Calculated properties

cubic zinc(II) selenide, Ni substituting for Zn (NiZn), net spin moment: 2 μB for charge 0, 1 μB for charge -1 by HSE06 (remark: such values missed their lab check) => ΔE_rel at q = 0, initial geometry q = -1 0.21 eV, Huang-Rhys parameter for charge state 0, from the relaxed geometry of charge state -1 12, effective phonon energy ħΩ in charge state 0, along the 0/-1 configuration coordinate 15 meV, ΔE_rel at q = -1, initial geometry q = 0 0.20 eV, Huang-Rhys parameter for charge state -1, from the relaxed geometry of charge state 0 11, effective phonon energy ħΩ in charge state -1, along the 0/-1 configuration coordinate 15 meV
HfZrO4 in Pc, interstitial N, polar orthorhombic phase, Hf and Zr in alternate (001) planes, charge -1, at a 3-fold site of O, C1 symmetry by RPBE at r2SCAN's lattice => N–O bond length at the defect 1.477 Å
(001) surface of antipolar orthorhombic (Pbca) HfO2, long axis a, bare, lowest termination found by r2SCAN+rVV10 (remark: not checked against measurements) => surface energy 2.21 J/m²
gaseous ReI4 by r2SCAN-D4//PBE0-D3(BJ) (remark: a ground state's spin is unsure) => energy of the doublet relative to the quartet 16.0 kJ/mol
amorphous In-Ga-Zn oxide (In:Ga:Zn = 1:3:6), O atom (bonded to 1 In and 3 Zn; 1.89 Å from the defect) at an O vacancy holding one H (charge -1; as H on metal; the missing O was bonded to 1 In and 2 Zn; nearest metals Zn at 1.8 Å, In at 2.1 Å, Zn at 2.8 Å, Zn at 2.8 Å and Zn at 3.0 Å) by HSE06 on r2SCAN geometries (remark: such values missed their lab check; a learned potential made the glass; it may ionize in a larger cell; metals trap two of the electrons, and in HSE06 such forms are almost never as stable as charge +1) => C_Q(¹⁷O) -1.96 MHz
reaction iPr-dad* → 2 CH3CH(CH3)NCH* on Ni/Si-terminated NiSi(111), iPr-dad: 1,4-diisopropyl-1,4-diazabutadiene by optB88-vdW//rev-vdW-DF2 (remark: not checked against measurements; the surface itself rearranges) => energy of reaction with all species adsorbed separately -0.09 eV
amorphous WO3 with 4.1 OH per nm² (a model of tungsten's native oxide), pyridine adsorbed, 1.46 nm² cell, gas at 10 Pa by transition-state theory on r2SCAN+rVV10 (remark: not checked against measurements; one patch of a glass that a learned potential made) => log10 θ_eq of the intact molecule at 250 °C, neglecting reactions -2.5
InGaZnO4 quenched into the amorphous state at 3 K ps⁻¹, O atom (bonded to 2 In, 1 Ga and 1 Zn; 3.50 Å from the defect) at an O vacancy (charge +2; the missing O was bonded to 2 Ga and 1 Zn; nearest metals Ga at 1.9 Å, Ga at 2.0 Å, Zn at 2.7 Å, Zn at 2.8 Å and Zn at 3.2 Å) by r2SCAN (remark: such values missed their lab check; a learned potential made the glass; the sign means little, as η is near 1) => C_Q(¹⁷O) -2.28 MHz, electric-field-gradient (EFG) asymmetry η 1
O-site N dopant in amorphous InGaZnO (In/Ga/Zn = 4/2/3), O site with d(O–Ga) = 1.80 Å, d(O–Zn) = 1.89 Å, d(O–In) = 2.14 Å in the defect-free cell by r2SCAN (remark: a learned potential made the glass; not checked against measurements, and a related check on crystals missed; a single hole may be bound too weakly; one site in one model) => charge-state transition level (0/+) under the CBM 0.55 eV, charge-state transition level (-/0) under the CBM 0.81 eV, charge-state transition level (0/+) referenced to the VBM 0.62 eV, charge-state transition level (-/0) referenced to the VBM 0.36 eV
AlB2-type titanium diboride by rev-vdW-DF2 => d_min(B-B) 1.746 Å, shortest boron-titanium distance 2.374 Å, d_min(Ti-Ti) 3.025 Å
[MoCl(OH)4(H2O)]− in water, distorted octahedral, triplet by ωB97M-V/SMD//B3LYP-D4 with no outer waters => WBO(Mo–Cl) 0.45, lowest Mo–hydroxide bond order (Wiberg) 0.60, greatest Wiberg bond index from Mo to a hydroxido ligand 0.82, WBI for the Mo–O_water bond 0.21
reaction of [Ti(OH)4(H2O)2] with C8H6O4 in water to give [Ti(C8H5O4)(OH)3(H2O)2] and H2O, ligand, in any protonation state: phthalate by LC-ωPBE-D3(BJ)/SMD//B3LYP-D4 with no outer waters (remark: not checked against measurements, and ωB97M-V/SMD's mean absolute error on binding constants is 8.1 log units) => base-10 logarithm of the equilibrium constant at 25 °C 6.2
a-Si3N4 surface bearing 4.3 NH2 groups and 4.3 NH groups per nm², reaction N-H* + HfCp(NMe2)3 → N-Hf(C5H5)(NMe2)2* + HNMe2 (HfCp(NMe2)3 = (cyclopentadienyl)tris(dimethylamido)hafnium) at a full inhibitor layer of methanesulfonic acid (bound by MeSO3H + NH2* → CH3SO3* + NH3; 3.4 per nm²), less one molecule per cell,, supercell area 1.16 nm², p_gas = 10 Pa by transition-state theory on r2SCAN+rVV10 (remark: not checked against measurements; its edge-sharing tetrahedra may be unusually reactive; no saddle was found; one patch of a glass that a learned potential made; the products lie above the transition state; the slab has a lower form; with estimated vibrations) => log10 of the reactive sticking probability at 250 °C -18.9
Si-terminated fluorite CoSi2(111) under a thin melt-quenched Al2O3 layer, overlayer of 51 atoms/nm², averaged over 2 samples, substrate cut with its top layer 0.77 Å above the next (Co) layer, surface cell area 147 Å² by LAK + Boltzmann transport (remark: the same calculation in r2SCAN missed its lab check on pure metals; a learned potential made the layer) => diffusivity of surface scattering, 1 - p (0 if perfectly specular) 0.829, surface-scattering contribution to the resistivity–thickness product per surface, thick-film limit 15.79 μΩ cm nm
gaseous Zn(EtCp), name: (ethylcyclopentadienyl)zinc by ωB97M-V without VV10//ωB97X-D3(BJ) => μ 0.43 D
amorphous oxide of In and Zn in the atomic ratio 1:5, O atom (bonded to 1 In and 3 Zn; 2.98 Å from the defect) at an O vacancy holding two H (charge 0; as two H on metals; the missing O was bonded to 3 In; nearest metals In at 2.0 Å, In at 2.3 Å, In at 2.8 Å, Zn at 3.5 Å and Zn at 3.6 Å) by HSE06 on r2SCAN geometries (remark: such values missed their lab check; a learned potential made the glass; the sign means little, as η is near 1) => C_Q(¹⁷O) 1.79 MHz
amorphous Al2O3 on β-Ga2O3(-201), Ga atom (bonded to 4 O at 1.77 to 2.08 Å; 5.0 Å from the defect's centre; 0.1 Å into the β-Ga2O3 from the interface) at an O vacancy with added H (charge +3; 4.6 Å into the β-Ga2O3 from the interface) in a stack by PBEsol ΔSCF on HSE06 geometries (remark: atoms' shifts narrowly missed their lab check; one small model of the interface; the glass has partly ordered; includes a wider rearrangement of the stack; atoms move off their sites; the passivant doesn't stay bonded at the defect) => core-level Ga 2p binding-energy shift (relative to the mean line inside the β-Ga2O3 without the defect) 1.08 eV, initial-state part of the Ga 2p shift (relative to the mean line inside the β-Ga2O3 without the defect) 1.21 eV, final-state (screening) part of the Ga 2p shift (relative to the mean line inside the β-Ga2O3 without the defect) -0.13 eV
interstitial H near the interface of SiO2 on Si(111), 9.0 Å into the Si from interface 2, bonded to 2 Si at charge +1, bonded to 1 Si at charge -1 by r2SCAN (remark: one site in one model; the same calculation in HSE06 missed its lab check) => Fermi energy relative to the Si VBM at which charge states +1 and -1 are equally stable 0.58 eV
bare (110) face of tungsten, reaction Hf(NMe2)4 → C8H23HfN4* + H* (by C-H scission; Hf(NMe2)4 = tetrakis(dimethylamido)hafnium) at a full inhibitor layer of thiophene (bound by thiophene → C4H4S*; 2.7 per nm²), supercell area 1.48 nm², p_gas = 10 Pa by transition-state theory on r2SCAN+rVV10 (remark: not checked against measurements; assumes that the H is carried off; with estimated vibrations) => log10 of the site-normalized net reaction rate in s⁻¹ at 150 °C, with competing channels neglected -5.7, log10 of the site-normalized net reaction rate in s⁻¹ at 250 °C, with competing channels neglected -5.9, log10 of the site-normalized net reaction rate in s⁻¹ at 350 °C, with competing channels neglected -6.0
c-boron nitride, vacancy–H defect pair (V_B–H_i), q = -2 by r2SCAN (remark: such values missed their lab check, which had only other elements) => mean initial-state B 1s binding energy shift of 3 atoms at 2.3 Å from the defect centre, relative to the pristine crystal -1.17 eV, mean initial-state B 1s binding energy shift of 5 atoms at 2.5 Å from the defect centre, relative to the pristine crystal -1.69 eV, mean initial-state B 1s binding energy shift of 3 atoms at 2.7 Å from the defect centre, relative to the pristine crystal -1.73 eV
zincblende gallium(III) arsenide in F-43m, arsenic monovacancy (V_As), +1 charge state, excluding phonon scattering by free carriers by PBEsol (partly with r2SCAN force constants) + T-matrix and Boltzmann transport (remark: the same calculation in r2SCAN missed its lab check on dopants that give free carriers; the defect's scattering is probably a little low; a lower structure may have been missed; this charge state may not be the stable one) => κ_ph (T = 300 K, n_def = 1 × 10¹⁷ cm⁻³) 35.7 W/m-K, lattice component of the thermal conductivity at 300 K with 1 × 10¹⁸ defects per cm³ 34.1 W/m-K, 300 K lattice thermal conductivity at a defect density of 1E19 cm-3 26.5 W/m-K, κ_ph (T = 300 K, N_def = 1 × 10²⁰ cm⁻³) 13.4 W/m-K, 300 K lattice thermal conductivity at a defect density of 1E21 cm-3 4.80 W/m-K
wurtzite-structure AlN with 8.33% of its cation sites occupied by Sb, relaxed lattice parameters and positions (zero stress), one Al44Sb4N48 SQS, no configurational averaging by r2SCAN+rVV10 (remark: not checked against measurements) => a lattice parameter 3.141 Å, unit-cell parameter c 5.092 Å
V_O defect in the interface region of HfO2 on Si(001), d = 6.5 Å into a-HfO2 from interface #1, Si(001) (upper face)/HfO2, site CN = 3 (to Hf) by r2SCAN (remark: one site in one model; a lower structure may be missing; the same calculation in HSE06 missed its lab check) => effective correlation energy U for defect charge q = +1 0.54 eV
amorphous SiO2 with 4.1 × 10¹⁴ OH groups/cm², reaction O-H* + InMe3 → O-InMe2* + CH4 (first ligand exchange), in-plane supercell area of 1.45 nm² by HSE06-D3(BJ)//r2SCAN+rVV10 (remark: one patch of a glass that a learned potential made) => calculated E_gap (thin slab, incl. surface states, before reaction) 7.32 eV, E_HOMO − E_vac of the slab before the reaction step -9.09 eV, vacuum-aligned lowest empty level of the slab before the surface reaction -1.78 eV, calculated thin-slab band gap including surface states at the transition state 5.42 eV, calculated thin-slab E_g including surface states after reaction and desorption of any gaseous byproduct 5.97 eV, post-reaction HOMO level of the slab relative to E_vac (any gaseous by-product removed) -7.49 eV
Ru(0001) with a quarter monolayer of atomic oxygen adsorbed at hcp hollows in a (2×2) arrangement, surface Ru atom (bonded to 9 Ru, and to 2 C of the adsorbate; 1.0 Å below the adsorbate-free surface's top heavy atom) beside intact adsorbed hexafluorobutadiene, areal coverage of 0.99 per square nanometer by PBEsol ΔSCF on r2SCAN+rVV10 geometries (remark: its lab check passed, but had no case like this; at best metastable, as a reacted form is lower; a bond of the surface opens) => BE(Ru 3d5/2) relative to the Fermi edge with single-line experimental calibration 279.81 eV, Ru 3d5/2 core-level shift with respect to the substrate line -0.18 eV
amorphous oxide of Ga and Zn in the atomic ratio 1:2, O atom (bonded to 1 Ga and 2 Zn; 3.52 Å from the defect) at interstitial H (charge +1; as a hydroxyl; nearest metals Zn at 2.5 Å, Zn at 2.7 Å, Zn at 2.8 Å, Ga at 2.8 Å and Ga at 3.1 Å) by r2SCAN (remark: such values missed their lab check; a learned potential made the glass; includes a lasting rearrangement of the glass) => C_Q(¹⁷O) 4.65 MHz, electric-field-gradient (EFG) asymmetry η 0.62
amorphous oxide of In and Zn in the atomic ratio 1:3, Zn atom (neighbours O at 1.89, 1.92, 2.05 and 2.32 Å; nearest metal Zn at 2.83 Å; 2.7 Å from the defect) at an O vacancy (charge +2; the missing O was bonded to 1 In and 3 Zn; nearest metals Zn at 1.9 Å, In at 2.6 Å, Zn at 2.7 Å, Zn at 2.7 Å and Zn at 3.1 Å) by LAK ΔSCF on r2SCAN geometries (remark: not checked against measurements; a learned potential made the glass; without the cell's charged background, about 0.2 eV higher per unit of positive charge) => core-electron binding energy shift ΔCEBE of Zn 2p from the Zn mean in the defect-free film -0.04 eV
amorphous In-Ga-Zn-O (In:Ga:Zn = 2:1:1), O atom (bonded to 2 In and 1 Ga at 1.86 to 2.13 Å), quenched sample no. 5, free of defects by r2SCAN with semicore states (remark: such values missed their lab check; a learned potential made the glass) => C_Q(¹⁷O) 5.21 MHz
NiI2 on Ni(111) by r2SCAN+rVV10//rev-vdW-DF2 (remark: the same calculation in rev-vdW-DF2 missed its lab check on binding energies) => harmonic ΔG_ads at 200 °C, 10 Pa -2.84 eV, harmonic ΔG_ads at 300 °C, 10 Pa -2.57 eV, harmonic ΔG_ads at 400 °C, 10 Pa -2.30 eV
polar orthorhombic HfO2 (space group Pca2_1) with 3.12% of the cations replaced by La and 3.12% by Ta, zero external stress, one Hf30LaTaO64 SQS supercell, one domain, index 1 for the long axis and 3 for the polar axis, pointing along P relative to fluorite by r2SCAN+rVV10 (remark: not checked against measurements) => stiffness coefficient C44 96 GPa, stiffness coefficient C55 95 GPa, stiffness coefficient C66 136 GPa
bare (111) face of platinum, tetrakis(dimethylamido)hafnium adsorbed on a full inhibitor layer of trimethoxy(propyl)silane (bound by Si(nPr)(OMe)3 → SiC6H15O3* + ½ H2; 1.8 per nm²), less one molecule per cell,, A = 1.67 nm² per cell by transition-state theory on rev-vdW-DF2//r2SCAN+rVV10 (remark: not checked against measurements; with estimated vibrations) => Arrhenius activation energy of molecular desorption at 250 °C 2.75 eV, log10(k_des/s⁻¹) for molecular desorption at 150 °C -9.8, log10(k_des/s⁻¹) for molecular desorption at 250 °C -3.5, log10(k_des/s⁻¹) for molecular desorption at 350 °C 0.7
MnP-type PtSi(010)–F–MnP-type PtSi(010) junction with 7.5 F atoms per nm², bottom layer named first, in-plane close-packed directions parallel by r2SCAN (remark: an idealized interface) => average Bader charge of F atoms in the interlayer -0.89 e, shortest fluorine-silicon distance 1.59 Å, shortest fluorine-platinum distance 2.83 Å